Calculated properties

Bi2P2TeS (Pmn2_1) was studied in GGA-PBEsol, where its density equals 7.229 g/cm³, its mean distance to the nearest neighbour equals 2.667 Å, its lattice constant a equals 3.783 Å, its lattice constant b equals 7.865 Å, its lattice constant c equals 9.875 Å and its mean distance from Te to its 4 nearest neighbours equals 3.088 Å.

Within r²SCAN, Y4Au6SiGe (Fmm2) is found to have a density of 10.76 g/cm³, a mean distance to the nearest neighbour of 2.725 Å, a lattice constant a of 7.115 Å, a lattice constant b of 8.872 Å, a lattice constant c of 16.02 Å and a mean distance from Ge to its 3 nearest neighbours of 2.573 Å.

Within r²SCAN, In2AlGa5P6Sb2 (Cm) is found to have a density of 4.525 g/cm³, a mean distance to the nearest neighbour of 2.429 Å, a lattice constant a of 27.68 Å, a lattice constant b of 4.048 Å, a lattice constant c of 7.002 Å and a β of the conventional cell of 104.6 °.

Within r²SCAN, TaNbAsP (Cm) is found to have a density of 9.466 g/cm³, a mean distance to the nearest neighbour of 2.557 Å, a lattice constant a of 12.08 Å, a lattice constant b of 3.386 Å, a lattice constant c of 6.795 Å and a β of the conventional cell of 106.5 °.